Calculated properties

With rev-vdW-DF2, we obtain for Mo3VS7Se (P3m1) (-1.5% biaxial strain in the (0001) plane, other dimensions held) a mean nearest-neighbor separation of 2.395 Å, a shortest Se–neighbor distance in the first coordination shell of 2.518 Å and a longest Se bond length in the first coordination shell of 2.518 Å.
Calculations on CuAlCr₄S₈ (F4̄3m) (uniaxial strain ∥ [111]: +2%, transverse dimensions constant) with SevenNet-0 (machine-learned potential) yield a strain-induced change in total energy of 2.992 meV/atom and a uniaxial stress (tension positive) of 2.705 GPa.
With PBEsol, we obtain for Hf₂GeSiO₈ (I4̄) ((001)-plane biaxial strain: +1.6%) an a-axis lattice constant of 4.856 Å, a lattice parameter c of 10.27 Å, a density ρ of 8.032 g/cm^3, a mean nearest-neighbor separation of 1.801 Å, a shortest Ge–neighbor distance in the first coordination shell of 1.784 Å and a longest Ge bond length in the first coordination shell of 1.784 Å.
Calculations on TaNb₄P₅ (C2/m) with PBE yield a calculated E_gap of 0.00 eV.
Calculations on Al₄As₃P (P4̄3m) with GFN1-xTB (tight binding) yield a volume of 21.5 A^3/atom.
Calculations on rock-salt MgSe with GW (G0W0 from LDA) yield a calculated Eg (direct) of 3.615 eV. Experiment gives MgSe (zinc blende, F-43m) a band gap of 4.05 eV (300 K).
With PBE, we obtain for ReBC (P6₃mc) a calculated E_gap of 0.00 eV.
With r2SCAN, we obtain for PbCaSn₂O₆ (I4̄2m) an average electron effective mass of 0.39 m0.
Calculations on GeSiC₂ (P3m1) with PBEsol (remark: doubtful: the cell isn't fully relaxed) yield a volume of 11.5 A^3/atom.
Calculations on PbZnSe₂ (P6̄m2) with LDA yield a calculated E_gap of 0.15 eV.
Calculations on ilmenite-type ZnSiO3 (R-3) with LDA yield an average electron effective mass of 0.33 m0.
With PET-OMat-S (machine-learned potential), we obtain for VBGe₂ (P3m1) (remark: without LO-TO splitting) a top zone-centre optical mode of 448 cm-1.
Calculations on In₄Se₃S (R3m) (-2.4% equibiaxial strain in (0001), other strain components zero) with PBE+D3 (remark: doubtful: it includes the strain energy of another functional's geometry) yield a strain-induced change in total energy of 13.14 meV/atom.
Calculations on Fe₂Ni₃ (I4/mmm) with MACE-MPA-0 (machine-learned potential) yield a volume of 11.3 A^3/atom.
With MACE-MPA-0 (machine-learned potential), we obtain for InAl₃C₃ (P6̄m2) (uniaxial strain ∥ [11̄00]: +1.5%, transverse dimensions constant) a strain-induced change in total energy of 2.375 meV/atom and a uniaxial stress (tension positive) of 3.669 GPa.
With PBE, we obtain for SnSi₂CGe₂ (P3m1) a shear modulus (VRH average) of 26.49 GPa, a polycrystalline Young's modulus (Hill) of 70.06 GPa, a second-order elastic constant C11 of 80.20 GPa, a second-order elastic constant C12 of 43.40 GPa, a second-order elastic constant C13 of 55.65 GPa and a second-order elastic constant C33 of 160.4 GPa.